{"formula": "Ba8PN3Br4", "sg": "R-3m", "xc": "r²SCAN with spin–orbit coupling", "spin-splitting energy ΔE (VB) [meV]": 0.00, "VB spin-splitting coefficient α [eV Å]": 0.00, "spin splitting ΔCB [meV]": 0.00, "CB spin-splitting coefficient α [eV Å]": 0.00}
{"formula": "Ba2AsI", "sg": "R-3m", "xc": "r²SCAN with spin–orbit coupling", "spin-splitting energy ΔE (VB) [meV]": 0.00, "VB spin-splitting coefficient α [eV Å]": 0.00, "spin splitting ΔCB [meV]": 0.00, "CB spin-splitting coefficient α [eV Å]": 0.00}